Computed values

Crystal & Space group & Theory & Result \\
\hline
NaMoO3F & P21/m & r2SCAN shifted to the HSE06 gap & long-wavelength refractive index 1.91; ε$_{∞}$ 3.66; real part of the complex refractive index at 589 nm 1.96; long-wavelength birefringence 0.169; Δn at 589 nm 0.187; Abbe number 25 \\
MgIn$_{2}$Te$_{2}$Se$_{2}$ & No. 5 & r2SCAN+rVV10 shifted to the HSE06 gap & long-wavelength refractive index 2.63; ε$_{∞}$ 6.90; real part of the complex refractive index at 589 nm 3.02; long-wavelength birefringence 0.103; Δn at 589 nm 0.193; photon energy hν at the 1 per micron onset of direct absorption 2.09 eV \\
In$_{3}$HfF$_{7}$ & No. 8 & r2SCAN shifted to the HSE06 gap & long-wavelength refractive index 1.87; ε$_{∞}$ 3.51; real part of the complex refractive index at 589 nm 1.97; long-wavelength birefringence 0.130; Δn at 589 nm 0.183; Abbe number 12 \\
Cs2Rb3TlCl6 & C2/m & r2SCAN+rVV10 shifted to the HSE06 gap & long-wavelength refractive index 1.64; ε$_{∞}$ 2.69; real part of the complex refractive index at 589 nm 1.67; long-wavelength birefringence 0.005; Δn at 589 nm 0.006; Abbe number 35 \\
Na2LaBiO4 & P2/m & r2SCAN shifted to the HSE06 gap+SOC & long-wavelength refractive index 2.15; ε$_{∞}$ 4.63; real part of the complex refractive index at 589 nm 2.26; long-wavelength birefringence 0.173; Δn at 589 nm 0.201; photon energy hν at the 1 per micron onset of direct absorption 2.93 eV \\
C$_{12}$H$_{18}$MoN$_{6}$O$_{3}$ & No. 148 & r2SCAN+rVV10 shifted to the HSE06 gap & long-wavelength refractive index 1.79; ε$_{∞}$ 3.21; real part of the complex refractive index at 589 nm 1.83; long-wavelength birefringence 0.095; Δn at 589 nm 0.106; Abbe number 30 \\
Ba$_{2}$SrO$_{3}$ & No. 71 & r2SCAN shifted to the HSE06 gap & long-wavelength refractive index 1.90; ε$_{∞}$ 3.60; real part of the complex refractive index at 589 nm 1.94; long-wavelength birefringence 0.009; Δn at 589 nm 0.010; Abbe number 29 \\
Cs$_{3}$Ce$_{2}$YSe$_{6}$ & No. 12 & r2SCAN+rVV10 shifted to the HSE06 gap & long-wavelength refractive index 2.07; ε$_{∞}$ 4.26; real part of the complex refractive index at 589 nm 2.13; long-wavelength birefringence 0.063; Δn at 589 nm 0.074; Abbe number 24 \\
Ag$_{3}$P$_{2}$O$_{7}$ & No. 74 & r2SCAN shifted to the HSE06 gap & long-wavelength refractive index 2.43; ε$_{∞}$ 5.88; real part of the complex refractive index at 589 nm 1.22; long-wavelength birefringence 0.153; Δn at 589 nm 0.900; photon energy hν at the 1 per micron onset of direct absorption 1.27 eV \\
Ra2PuO2(PO4)2 & C2/m & r2SCAN shifted to the HSE06 gap & long-wavelength refractive index 1.77; ε$_{∞}$ 3.12; real part of the complex refractive index at 589 nm 1.81; long-wavelength birefringence 0.085; Δn at 589 nm 0.078; Abbe number 21 \\
LaCuOS & No. 129 & r2SCAN shifted to the HSE06 gap & long-wavelength refractive index 2.47; ε$_{∞}$ 6.09; real part of the complex refractive index at 589 nm 2.60; long-wavelength birefringence 0.105; Δn at 589 nm 0.142; Abbe number 14 \\
RbKMnF$_{6}$ & No. 216 & r2SCAN+U shifted to the HSE06 gap & long-wavelength refractive index 1.52; ε$_{∞}$ 2.30; real part of the complex refractive index at 589 nm 1.53; Abbe number 45; photon energy hν at the 1 per micron onset of direct absorption 5.95 eV; calculated excess of the optical onset over the energy gap 0.24 eV \\